Calculated properties

[PET-OMAD-S (machine-learned potential)] ZrNbSi2P2 [P4mm]: compression modulus = 144 GPa
[rVV10] LiTiRhPb [F-43m], on the lattice of LiZrRhPb: compression modulus = 75 GPa
[PET-OMat-S (machine-learned potential)] TaNbPt3 [P4mm]: compression modulus = 225 GPa
[PET-OMat-S (machine-learned potential)] CdSn2Se2Te [Fmmm]: compression modulus = 44 GPa